Crystal & Symmetry & System & Method & Remark & Formation enthalpy [eV] \\
\hline
MgNbZn$_2$ & P4/mmm, tetragonal & neutral point defect Mg$_{\mathrm{Nb}}$, pure-element reservoirs, 32-atom supercell & vdW-DF-cx & doubtful: it includes the strain energy of another functional's geometry & 0.4 \\
Ir$_2$PtNiAl$_4$ & P4mm, tetragonal & neutral point defect V$_{\mathrm{Al}}$ (next to 6 Al, 4 Ir and 4 Pt), pure-element reservoirs, 32-atom supercell & r2SCAN+rVV10 & - & 2.1 \\
LaYAl$_2$O$_6$ & Imm2, orthorhombic & neutral point defect V$_{\mathrm{Y}}$, pure-element reservoirs, 40-atom supercell & PBEsol & - & 12.3 \\
Hg$_4$SSe$_2$Te & I$\bar{4}$2m, tetragonal & neutral point defect V$_{\mathrm{S}}$, pure-element reservoirs, 32-atom supercell & r2SCAN+D4 & - & 2.0 \\
AgCu$_2$Al$_5$ & Cm, monoclinic & neutral point defect V$_{\mathrm{Al}}$ (next to 8 Al and 5 Cu), pure-element reservoirs, 24-atom supercell & r2SCAN & - & 1.3 \\
MgZrCo & Cmcm, orthorhombic & neutral point defect V$_{\mathrm{Co}}$, pure-element reservoirs, 36-atom supercell & r2SCAN & doubtful: it includes the strain energy of another functional's geometry & 1.0 \\
Ba$_3$SiO & Imma, orthorhombic & neutral point defect V$_{\mathrm{Ba}}$ (site 1 of 2), pure-element reservoirs, 30-atom supercell & r2SCAN & - & 2.1 \\
MgScAu$_4$Al$_2$ & R$\bar{3}$m, rhombohedral & neutral point defect Al$_{\mathrm{Au}}$ (next to 4 Al, 6 Au, 3 Mg and 1 Sc), pure-element reservoirs, 32-atom supercell & SevenNet-l3i5 (machine-learned potential) & - & 0.5 \\